## Sn impurity at the hcp Ru (101̄3)[12̄10] symmetric tilt GB, occupying Ru lattice sites, 1.5 solutes per nm²
PBEsol + Landauer transport results
remark: the same calculation in r2SCAN missed its lab check on pure metals' clean boundaries; may not be converged
solute-induced increase in specific grain boundary resistance: 0.122 fΩ m²
resistance-area product: 0.442 fΩ m²
electron reflection coefficient R (mean): 43.6 %
Landauer conductance per unit cross-sectional area: 0.9877 ×10¹⁵ S/m²

## a Ge dangling bond (backed by two Si and one Ge) near the interface of SiO2 on relaxed Si0.5Ge0.5(001), 1.4 Å into the Si0.5Ge0.5 from interface 1, total charge 0, reaction: Ge-H + H2O → Ge-OH + H2
RPBE results
remark: one path at one site in one model; not checked against measurements
energy of the initial state with respect to a lone neutral passivated site and a free H₂O molecule: 0.63 eV
relative energy of the transition structure (zero: neutral passivated defect alone + gaseous H₂O): 1.89 eV
FS energy vs. lone neutral passivated center and H₂O(g): 1.02 eV

## the reaction SiH3CH3* → SiH2CH3* + H* on Si-terminated NiSi2(111) precovered with 5.2 CH2CHCH2 per nm², 1.15 nm² cell
r2SCAN+rVV10//rev-vdW-DF2 results
remark: the same calculation in rev-vdW-DF2 missed its lab check on clean surfaces' barriers; the layer has a lower arrangement that the search missed; the surface itself rearranges; the search may have missed a lower arrangement of the layer
Ea,app (from the gas-phase reactant): 0.86 eV
coverage-induced shift of the transition-state energy from its clean-surface value, both relative to the gas phase: 0.46 eV

## cyclo-[CH(SiCl)CHCHCHCH] on Si-terminated Mo₅Si₃(110)
optB88-vdW//rev-vdW-DF2 results
remark: the same calculation in rev-vdW-DF2 missed its lab check
formation energy (gas-phase reference states: HCl, SiH₄, CH₄, H₂): 3.37 eV

## orthorhombic TiSi₂ [#63], Co interstitial
r2SCAN meta-GGA results
partial charge on cobalt from Bader analysis: -2.06 e
magnetic moment on the Co atom: 0 μ_B
relaxation volume ΔV_rel: 13.2 Å^3
shortest Co-Si interatomic distance: 2.10 Å

## amorphous Al2O3 on amorphous SiO2, O vacancy with added H (charge +1; 1.1 Å into the amorphous Al2O3 from the interface; nearest its centre are H at 0.0 Å, Al at 1.7 Å and Al at 1.9 Å) in a stack
PBEsol on HSE06 geometries results
remark: atoms' shifts narrowly missed their lab check; one small model of the interface
initial-state O 1s BE shift due to the defect for the atom with the lower of 2 distinct values 2.7 Å from its center: 0.67 eV
initial-state O 1s core-level shift (CLS) in binding energy due to the defect for a single atom at 2.7 Å from its centre (higher in value of 2 inequivalent sites there): 0.89 eV
initial-state O 1s BE shift due to the defect for the atom with the lower of 2 distinct values 2.8 Å from its center: 0.59 eV
initial-state O 1s core-level shift (CLS) in binding energy due to the defect for a single atom at 2.8 Å from its centre (higher in value of 2 inequivalent sites there): 0.93 eV
initial-state O 1s BE shift due to the defect for the atom with the lower of 2 distinct values 2.9 Å from its center: 0.53 eV
initial-state O 1s core-level shift (CLS) in binding energy due to the defect for a single atom at 2.9 Å from its centre (higher in value of 2 inequivalent sites there): 0.75 eV

## amorphous In-Ga-Zn oxide (In:Ga:Zn = 5:1:6), In atom (bonded to 4 O; to 5 O without the defect; 2.36 Å from the defect) at an O vacancy holding one H (charge +1; as H on metal; the missing O was bonded to 3 In and 1 Ga; nearest metals Ga at 1.7 Å, In at 2.4 Å, In at 2.4 Å, In at 2.8 Å and Zn at 3.5 Å)
r2SCAN meta-GGA results
remark: such values missed their lab check, which had only other elements; a learned potential made the glass
¹¹⁵In nuclear quadrupole coupling constant (C_Q): 266 MHz
ηQ: 0.88

## rhombohedral AlLaO₃ [#167], diffusion of interstitial Ge, path: the lowest for long-range travel, charge 0
r2SCAN meta-GGA results
remark: depends on the cell's size; not checked against measurements
migration barrier: 1.90 eV